{"compound": "La2PtCu3", "space_group": "Fmmm", "system": "Ag substituting for Pt, 1 in 6", "method": "HISS", "density of states within about 0.4 eV of the Fermi level [states/eV per atom]": 0.509}
{"compound": "BaIrGa₂", "space_group": "#194", "system": "neutral hydrogen interstitial defect, 32-atom simulation cell", "method": "PBEsol", "density of states within about 0.4 eV of the Fermi level [states/eV per atom]": 0.665}
{"compound": "Ta2AgPd3Cu2", "space_group": "I4/mmm", "method": "EAM (force field)", "remark": "doubtful: it relaxed to a cell whose proportions differ from the given one's by over 8%", "volume [Å³/atom]": 15.6}
{"compound": "1T-HfTe2", "space_group": "P-3m1", "method": "PET-OMat-S (machine-learned potential)", "remark": "doubtful: it includes the strain energy of another functional's geometry", "energy of formation [eV/atom]": -0.82}
{"compound": "Ca3MgS2O2", "space_group": "Cmmm", "method": "PBEsol", "bulk modulus [GPa]": 76}
{"compound": "PtCu3Al4", "space_group": "Im-3m", "method": "HSE12s", "density of states within about 0.4 eV of the Fermi level [states/eV per atom]": 0.175}
{"compound": "LiTaO₃ (lithium tantalate)", "space_group": "#63", "system": "(010) surface plane, thickness t = 11.3 Å", "method": "PBEsol", "surface energy [J/m2]": 3.14}
{"compound": "Bi₄Se₃S₅", "space_group": "#8", "method": "r2SCAN+rVV10", "remark": "doubtful: it includes the strain energy of another functional's geometry", "energy of formation [eV/atom]": -0.39}